Relaxed structures from a DFT study of Te on Se's site in Ge4SeS3 (P-1)

They can include metastable forms and reference structures, such as a clean host or a free molecule. Learned potentials proposed many of the starting structures, and made any amorphous part.

A periodic cell (Ge32S24Se7Te), relaxed in r2SCAN+rVV10:
64
Lattice="2.3529 -11.3034 -0.0003 -11.5463 -0.0593 -0.0006 -3.515 2.8268 -10.6645" pbc="T T T"
Ge -1.135 -7.358 -9.534
Ge -6.84 -7.43 -9.44
Ge -10.279 -4.64 -9.376
Ge -4.497 -4.623 -9.374
Ge -8.03 -1.774 -9.436
Ge -2.244 -1.754 -9.444
Ge -11.468 1.006 -9.373
Ge -5.71 1.035 -9.388
S -9.212 -7.873 -9.098
S -3.493 -7.842 -9.135
S -12.682 -5.006 -9.114
S -6.89 -5.009 -9.086
S -10.399 -2.222 -9.089
S -4.617 -2.209 -9.094
S -13.861 0.6 -9.083
S -8.099 0.644 -9.08
S -9.712 -5.035 -7.014
S -3.951 -5.033 -7.012
S -10.939 0.616 -7.014
S -5.172 0.612 -7.025
Se -6.364 -7.79 -6.938
Se -7.527 -2.146 -6.947
Se -1.748 -2.12 -6.947
Te -0.604 -7.747 -6.849
Ge -3.836 -7.436 -6.753
Ge -9.456 -7.422 -6.724
Ge -7.356 -4.655 -6.716
Ge -1.589 -4.641 -6.732
Ge -10.785 -1.788 -6.717
Ge -5.027 -1.775 -6.727
Ge -2.797 0.862 -6.706
Ge -8.566 0.988 -6.706
Ge -9.922 -9.542 -3.972
Ge -4.14 -9.517 -3.96
Ge -11.095 -3.89 -3.966
Ge -5.316 -3.866 -3.965
Ge -8.868 -1.127 -3.955
Ge -3.099 -1.105 -3.952
Ge -7.695 -6.769 -3.948
Ge -1.911 -6.759 -3.944
S -7.552 -9.176 -3.663
Se -10.951 -6.405 -3.712
Se -5.184 -6.386 -3.729
S -8.722 -3.527 -3.662
S -2.945 -3.506 -3.653
Se -12.134 -0.76 -3.741
Se -6.357 -0.737 -3.735
S -1.772 -9.166 -3.631
S -4.629 -9.177 -1.59
S 1.149 -9.136 -1.596
S -8.08 -6.338 -1.579
S -2.305 -6.322 -1.568
S -5.796 -3.527 -1.593
S -0.021 -3.493 -1.593
S -9.261 -0.689 -1.585
S -3.477 -0.676 -1.58
Ge -7.018 -9.572 -1.308
Ge -1.239 -9.556 -1.28
Ge -8.187 -3.922 -1.302
Ge -2.412 -3.904 -1.295
Ge -11.635 -1.135 -1.252
Ge -10.458 -6.775 -1.228
Ge -4.679 -6.759 -1.24
Ge -5.852 -1.111 -1.245

A periodic cell (Ge32S24Se7Te, charge +2), relaxed in r2SCAN+rVV10 with forces of up to 0.10 eV/Å left:
64
Lattice="2.3529 -11.3034 -0.0003 -11.5463 -0.0593 -0.0006 -3.515 2.8268 -10.6645" pbc="T T T"
Ge -6.902 -7.38 -9.644
Ge -2.312 -1.727 -9.579
Ge -12.29 -7.722 -9.483
Ge -4.802 -4.384 -9.394
Ge -7.937 -1.888 -9.428
Ge -5.539 0.575 -9.369
Ge -11.381 0.932 -9.387
Ge -9.844 -4.724 -9.286
S -9.172 -7.955 -9.08
S -3.11 -7.066 -9.094
S -1.802 -5.441 -9.115
S -10.278 -2.387 -9.1
S -7.915 0.516 -9.128
S -13.786 0.582 -9.071
S -7.192 -4.958 -9.05
S -4.738 -1.929 -9.042
Se -6.228 -7.834 -7.166
Se -1.719 -2.202 -7.1
S -10.81 0.513 -7.062
S -4.318 -4.748 -6.952
S -5.162 0.744 -6.98
S -9.804 -5.088 -6.922
Se -7.543 -2.146 -6.873
Te -0.47 -7.815 -6.791
Ge -8.42 0.947 -6.769
Ge -9.354 -7.493 -6.663
Ge -10.733 -1.902 -6.737
Ge -2.738 0.808 -6.663
Ge -3.912 -7.124 -6.632
Ge -7.436 -4.653 -6.561
Ge -1.916 -4.626 -6.642
Ge -5.076 -1.657 -6.54
Ge -9.869 -9.602 -4.058
Ge -4.147 -9.497 -3.964
Ge -11.085 -3.912 -3.971
Ge -8.856 -1.137 -3.956
Ge -7.74 -6.779 -3.926
Ge -1.93 -6.733 -3.921
Ge -5.356 -3.824 -3.929
Ge -3.083 -1.056 -3.911
Se -5.219 -6.359 -3.76
Se -12.104 -0.816 -3.783
S -7.509 -9.187 -3.736
Se -10.963 -6.435 -3.724
Se -6.339 -0.71 -3.723
S -1.786 -9.132 -3.644
S -8.713 -3.549 -3.649
S -2.965 -3.466 -3.649
S 1.188 -9.179 -1.715
S -4.656 -9.147 -1.594
S -8.104 -6.392 -1.551
S -5.796 -3.525 -1.566
S -0.019 -3.509 -1.6
S -9.237 -0.704 -1.607
S -2.365 -6.288 -1.545
S -3.445 -0.641 -1.54
Ge -7.063 -9.578 -1.38
Ge -1.181 -9.524 -1.331
Ge -10.481 -6.843 -1.271
Ge -4.745 -6.731 -1.293
Ge -8.193 -3.967 -1.298
Ge -2.413 -3.87 -1.335
Ge -11.616 -1.132 -1.293
Ge -5.817 -1.101 -1.236

A periodic cell (Ge72S54Se17Te), relaxed in r2SCAN+rVV10:
144
Lattice="6.8548 8.5378 -10.6638 6.9353 8.5062 10.6651 10.3842 -8.4173 -10.6642" pbc="T T T"
Te 17.787 0.835 -17.501
Ge 14.544 1.158 -17.414
Ge 14.264 -0.91 -14.616
Ge 16.499 1.849 -14.597
Ge 13.086 4.738 -14.63
Ge 18.858 4.768 -14.621
Se 13.23 2.212 -14.398
S 16.631 -0.557 -14.292
S 15.455 5.099 -14.324
S 21.229 5.135 -14.326
S 11.48 -3.412 -12.256
S 13.761 -0.591 -12.251
S 10.314 2.235 -12.254
S 12.594 5.058 -12.259
S 18.365 5.096 -12.254
S 16.083 2.264 -12.231
Ge 11.373 -0.991 -11.968
Ge 10.207 4.656 -11.969
Ge 15.976 4.688 -11.963
Ge 13.706 1.827 -11.906
Ge 12.533 7.473 -11.909
Ge 18.301 7.511 -11.912
Ge 10.429 -7.289 -9.513
Ge 12.823 -4.507 -9.374
Ge 9.314 -1.684 -9.434
Ge 15.089 -1.651 -9.43
Ge 11.637 1.14 -9.369
Ge 17.411 1.164 -9.367
Ge 8.142 3.943 -9.44
Ge 13.905 3.999 -9.429
Ge 19.674 4.023 -9.431
Ge 10.463 6.783 -9.361
Ge 16.224 6.818 -9.374
Ge 21.992 6.841 -9.381
S 10.421 -4.875 -9.108
S 12.716 -2.088 -9.084
S 9.251 0.732 -9.082
S 15.022 0.763 -9.078
S 11.532 3.563 -9.083
S 17.302 3.586 -9.084
S 8.072 6.356 -9.078
S 13.836 6.414 -9.076
S 19.608 6.44 -9.08
S 10.385 9.215 -9.086
S 16.125 9.24 -9.094
S 21.853 9.271 -9.122
S 7.576 -4.975 -7.009
S 6.395 0.681 -7.008
S 12.16 0.724 -7.009
S 5.194 6.304 -7.019
S 10.976 6.379 -7.003
S 16.748 6.404 -7.013
Se 9.789 -2.051 -6.941
Se 8.619 3.557 -6.941
Se 14.384 3.609 -6.939
Se 13.231 9.26 -6.942
Se 18.961 9.292 -6.943
Ge 9.942 -4.584 -6.732
Ge 6.532 -1.718 -6.716
Ge 12.298 -1.678 -6.718
Ge 8.768 1.034 -6.71
Ge 14.53 1.084 -6.71
Ge 5.329 3.912 -6.727
Ge 11.123 3.969 -6.715
Ge 16.888 4.002 -6.719
Ge 7.57 6.561 -6.707
Ge 13.354 6.734 -6.704
Ge 19.117 6.766 -6.71
Ge 10.079 9.649 -6.721
Ge 15.742 9.646 -6.725
Ge 8.457 -1.038 -3.955
Ge 14.233 -1 -3.957
Ge 5.054 1.852 -3.965
Ge 10.82 1.881 -3.967
Ge 16.598 1.918 -3.971
Ge 13.054 4.651 -3.96
Ge 18.832 4.681 -3.952
Ge 9.647 7.54 -3.954
Ge 15.42 7.573 -3.969
Ge 17.658 10.331 -3.955
Ge 14.245 13.219 -3.964
Ge 7.282 4.615 -3.948
Ge 11.881 10.308 -3.948
Se 5.195 -0.674 -3.733
Se 10.964 -0.647 -3.74
S 7.426 2.21 -3.662
S 13.191 2.247 -3.673
S 18.967 2.275 -3.662
Se 4.021 4.979 -3.731
Se 9.79 5.009 -3.739
Se 15.564 5.045 -3.746
S 12.019 7.903 -3.663
S 17.792 7.928 -3.665
Se 8.622 10.665 -3.693
Se 14.392 10.693 -3.735
S 16.617 13.578 -3.662
S 2.276 -0.648 -1.586
S 8.052 -0.627 -1.588
S 13.82 -0.587 -1.594
S 4.561 2.17 -1.595
S 10.336 2.208 -1.599
S 16.096 2.243 -1.604
S 6.876 5.019 -1.579
S 12.648 5.06 -1.594
S 9.163 7.854 -1.586
S 14.927 7.884 -1.6
S 11.482 10.714 -1.578
S 13.755 13.54 -1.594
Ge 2.171 1.774 -1.303
Ge 7.95 1.795 -1.304
Ge 13.707 1.838 -1.312
Ge 16.037 4.66 -1.255
Ge 6.778 7.441 -1.279
Ge 12.54 7.481 -1.305
Ge 11.367 13.137 -1.302
Ge 4.501 4.585 -1.241
Ge 10.273 4.624 -1.248
Ge 9.11 10.27 -1.213
Ge 14.874 10.301 -1.248
Ge 13.693 15.957 -1.246
Ge 5.906 1.108 1.225
Ge 11.646 1.14 1.229
Ge 10.477 6.787 1.242
Ge 8.222 3.927 1.295
Ge 13.987 3.956 1.294
Ge 12.808 9.598 1.294
S 5.837 3.528 1.581
S 11.601 3.558 1.588
S 8.106 6.348 1.584
S 13.875 6.374 1.582
S 10.418 9.201 1.589
S 12.698 12.015 1.576
S 2.99 3.502 3.653
S 8.742 3.511 3.657
Se 5.193 6.39 3.727
Se 10.961 6.402 3.731
S 7.552 9.167 3.66
Se 9.763 12.044 3.725
Ge 5.349 3.871 3.947
Ge 7.698 6.767 3.95
Ge 11.108 3.876 3.958
Ge 9.921 9.521 3.956
Ge 9.624 7.443 6.712
Se 6.358 7.81 6.929

A periodic cell (Ge32S24Se7Te), relaxed in HSE06:
64
Lattice="2.3529 -11.3034 -0.0003 -11.5463 -0.0593 -0.0006 -3.515 2.8268 -10.6645" pbc="T T T"
Ge -1.144 -7.353 -9.529
Ge -6.848 -7.425 -9.435
Ge -10.287 -4.633 -9.372
Ge -4.505 -4.616 -9.37
Ge -8.038 -1.768 -9.431
Ge -2.253 -1.749 -9.439
Ge -11.475 1.013 -9.369
Ge -5.717 1.041 -9.385
S -9.212 -7.871 -9.088
S -3.493 -7.84 -9.124
S -12.683 -5.006 -9.109
S -6.89 -5.009 -9.08
S -10.398 -2.22 -9.079
S -4.616 -2.207 -9.083
S -13.862 0.6 -9.078
S -8.099 0.644 -9.075
S -9.717 -5.04 -7.023
S -3.956 -5.038 -7.021
Se -7.532 -2.139 -6.951
Se -1.753 -2.114 -6.951
S -10.943 0.61 -7.024
S -5.177 0.606 -7.034
Se -6.369 -7.784 -6.941
Te -0.61 -7.74 -6.852
Ge -3.844 -7.435 -6.753
Ge -9.465 -7.421 -6.724
Ge -7.367 -4.648 -6.723
Ge -1.6 -4.634 -6.74
Ge -10.794 -1.787 -6.717
Ge -5.036 -1.774 -6.727
Ge -2.808 0.869 -6.714
Ge -8.577 0.995 -6.714
Ge -9.911 -9.548 -3.964
Ge -4.129 -9.524 -3.952
Ge -11.084 -3.896 -3.958
Ge -5.305 -3.873 -3.957
Ge -8.859 -1.128 -3.954
Ge -3.091 -1.106 -3.952
Ge -7.686 -6.77 -3.947
Ge -1.902 -6.759 -3.943
S -7.547 -9.171 -3.654
Se -10.946 -6.411 -3.709
Se -5.179 -6.392 -3.725
S -8.717 -3.521 -3.652
Se -12.128 -0.766 -3.738
Se -6.351 -0.743 -3.731
S -1.767 -9.16 -3.622
S -2.94 -3.5 -3.644
S -4.628 -9.177 -1.595
S 1.15 -9.136 -1.601
S -8.08 -6.34 -1.59
S -2.305 -6.324 -1.578
S -5.796 -3.527 -1.598
S -0.021 -3.493 -1.598
S -9.262 -0.691 -1.595
S -3.477 -0.678 -1.59
Ge -7.011 -9.578 -1.312
Ge -1.231 -9.563 -1.284
Ge -8.179 -3.928 -1.306
Ge -2.405 -3.91 -1.299
Ge -11.627 -1.141 -1.257
Ge -10.449 -6.78 -1.233
Ge -4.671 -6.764 -1.245
Ge -5.844 -1.117 -1.25

A periodic cell (Ge32S24Se7Te, charge +2), relaxed in HSE06:
64
Lattice="2.3529 -11.3034 -0.0003 -11.5463 -0.0593 -0.0006 -3.515 2.8268 -10.6645" pbc="T T T"
Ge -6.92 -7.364 -9.615
Ge -2.34 -1.711 -9.556
Ge -12.317 -7.709 -9.48
Ge -4.801 -4.389 -9.4
Ge -7.938 -1.885 -9.429
Ge -5.549 0.559 -9.364
Ge -11.394 0.94 -9.384
Ge -9.829 -4.709 -9.29
S -9.184 -7.95 -9.068
S -3.12 -7.056 -9.091
S -1.816 -5.439 -9.11
S -10.271 -2.379 -9.09
S -7.921 0.511 -9.117
S -13.797 0.591 -9.067
S -7.184 -4.942 -9.047
S -4.758 -1.944 -9.039
Se -6.251 -7.831 -7.148
Se -1.731 -2.191 -7.089
S -10.813 0.519 -7.07
S -4.327 -4.745 -6.954
S -5.171 0.732 -6.984
S -9.806 -5.079 -6.934
Se -7.552 -2.146 -6.882
Te -0.484 -7.809 -6.802
Ge -8.429 0.941 -6.764
Ge -9.372 -7.481 -6.669
Ge -1.937 -4.624 -6.651
Ge -10.738 -1.891 -6.732
Ge -2.75 0.811 -6.672
Ge -3.926 -7.111 -6.637
Ge -7.448 -4.653 -6.572
Ge -5.088 -1.658 -6.551
Ge -9.861 -9.593 -4.053
Ge -4.131 -9.497 -3.957
Ge -11.075 -3.914 -3.96
Ge -8.847 -1.143 -3.959
Ge -7.728 -6.783 -3.922
Ge -1.915 -6.741 -3.921
Ge -5.348 -3.826 -3.92
Ge -3.076 -1.07 -3.91
Se -12.096 -0.811 -3.782
S -7.504 -9.187 -3.718
Se -10.953 -6.438 -3.737
Se -5.209 -6.362 -3.749
Se -6.329 -0.717 -3.733
S -1.774 -9.135 -3.644
S -8.708 -3.549 -3.644
S -2.964 -3.472 -3.632
S 1.202 -9.188 -1.716
S -4.639 -9.152 -1.602
S -8.096 -6.389 -1.561
S -2.355 -6.29 -1.551
S -5.795 -3.528 -1.569
S -0.017 -3.516 -1.603
S -9.229 -0.709 -1.616
S -3.441 -0.641 -1.553
Ge -7.038 -9.587 -1.377
Ge -1.166 -9.527 -1.341
Ge -10.464 -6.853 -1.288
Ge -4.724 -6.741 -1.293
Ge -8.188 -3.968 -1.304
Ge -2.406 -3.879 -1.334
Ge -11.601 -1.145 -1.306
Ge -5.808 -1.106 -1.251

A periodic cell (Ge32S24Se7Te), relaxed in DD-RSH-CAM:
64
Lattice="2.3529 -11.3034 -0.0003 -11.5463 -0.0593 -0.0006 -3.515 2.8268 -10.6645" pbc="T T T"
Ge -1.144 -7.354 -9.537
Ge -6.848 -7.426 -9.443
Ge -10.285 -4.636 -9.378
Ge -4.503 -4.619 -9.376
Ge -8.038 -1.769 -9.439
Ge -2.252 -1.75 -9.447
Ge -11.473 1.01 -9.375
Ge -5.715 1.038 -9.39
S -9.215 -7.872 -9.09
S -3.495 -7.841 -9.127
S -12.684 -5.005 -9.111
S -6.892 -5.007 -9.082
S -10.401 -2.221 -9.081
S -4.619 -2.207 -9.086
S -13.864 0.601 -9.08
S -8.101 0.646 -9.076
S -9.717 -5.039 -7.023
S -3.956 -5.038 -7.021
S -10.944 0.611 -7.023
S -5.177 0.607 -7.034
Se -6.372 -7.781 -6.939
Te -0.612 -7.738 -6.85
Se -7.534 -2.137 -6.948
Se -1.755 -2.112 -6.949
Ge -9.46 -7.422 -6.72
Ge -3.839 -7.436 -6.749
Ge -7.364 -4.652 -6.718
Ge -1.597 -4.638 -6.734
Ge -10.789 -1.788 -6.713
Ge -5.031 -1.775 -6.723
Ge -2.805 0.865 -6.709
Ge -8.574 0.991 -6.708
Ge -9.913 -9.545 -3.969
Ge -4.132 -9.52 -3.958
Ge -7.691 -6.769 -3.952
Ge -11.087 -3.893 -3.964
Ge -5.308 -3.869 -3.963
Ge -8.864 -1.126 -3.959
Ge -3.096 -1.105 -3.956
Ge -1.907 -6.758 -3.948
S -7.547 -9.172 -3.655
Se -10.943 -6.413 -3.711
Se -5.177 -6.394 -3.727
S -8.717 -3.522 -3.653
Se -12.126 -0.769 -3.74
Se -6.349 -0.746 -3.733
S -1.767 -9.161 -3.622
S -2.94 -3.501 -3.645
S -4.627 -9.178 -1.594
S 1.151 -9.138 -1.6
S -8.077 -6.34 -1.587
S -2.302 -6.324 -1.576
S -5.794 -3.528 -1.596
S -0.019 -3.494 -1.596
S -9.259 -0.69 -1.593
S -3.474 -0.678 -1.587
Ge -7.013 -9.576 -1.306
Ge -1.233 -9.56 -1.278
Ge -8.181 -3.926 -1.301
Ge -2.406 -3.907 -1.294
Ge -10.45 -6.779 -1.225
Ge -4.671 -6.763 -1.237
Ge -11.627 -1.14 -1.249
Ge -5.844 -1.116 -1.242

A periodic cell (Ge32S24Se7Te, charge +2), relaxed in DD-RSH-CAM:
64
Lattice="2.3529 -11.3034 -0.0003 -11.5463 -0.0593 -0.0006 -3.515 2.8268 -10.6645" pbc="T T T"
Ge -6.923 -7.364 -9.63
Ge -2.341 -1.712 -9.569
Ge -12.315 -7.71 -9.493
Ge -4.799 -4.392 -9.404
Ge -7.943 -1.883 -9.438
Ge -5.548 0.561 -9.372
Ge -11.392 0.936 -9.388
Ge -9.834 -4.713 -9.296
S -9.185 -7.953 -9.072
S -3.12 -7.053 -9.092
S -1.818 -5.438 -9.114
S -7.188 -4.941 -9.054
S -10.277 -2.38 -9.093
S -7.923 0.514 -9.123
S -13.797 0.593 -9.073
S -4.76 -1.943 -9.042
Se -6.25 -7.831 -7.156
Se -1.731 -2.19 -7.092
S -10.811 0.52 -7.068
S -5.171 0.734 -6.983
S -9.806 -5.08 -6.931
S -4.33 -4.744 -6.949
Se -7.555 -2.144 -6.883
Te -0.483 -7.805 -6.802
Ge -8.425 0.94 -6.762
Ge -9.365 -7.482 -6.665
Ge -10.735 -1.893 -6.728
Ge -2.749 0.808 -6.67
Ge -3.923 -7.111 -6.632
Ge -7.448 -4.654 -6.57
Ge -1.936 -4.626 -6.647
Ge -5.087 -1.657 -6.547
Ge -9.861 -9.594 -4.06
Ge -4.134 -9.495 -3.96
Ge -11.076 -3.914 -3.964
Ge -8.847 -1.143 -3.964
Ge -7.733 -6.781 -3.923
Ge -1.917 -6.74 -3.926
Ge -5.35 -3.825 -3.923
Ge -3.079 -1.067 -3.912
Se -12.094 -0.816 -3.782
S -7.503 -9.186 -3.721
Se -10.951 -6.44 -3.735
Se -5.209 -6.364 -3.746
Se -6.325 -0.718 -3.731
S -1.777 -9.135 -3.64
S -8.708 -3.548 -3.643
S -2.965 -3.471 -3.629
S 1.205 -9.189 -1.716
S -4.64 -9.153 -1.596
S -8.095 -6.39 -1.554
S -5.795 -3.531 -1.565
S -0.013 -3.519 -1.598
S -9.225 -0.708 -1.615
S -2.353 -6.29 -1.548
S -3.438 -0.639 -1.547
Ge -7.042 -9.585 -1.373
Ge -1.164 -9.524 -1.333
Ge -10.464 -6.853 -1.277
Ge -4.724 -6.74 -1.282
Ge -8.191 -3.967 -1.296
Ge -2.404 -3.878 -1.326
Ge -11.599 -1.146 -1.297
Ge -5.806 -1.107 -1.24
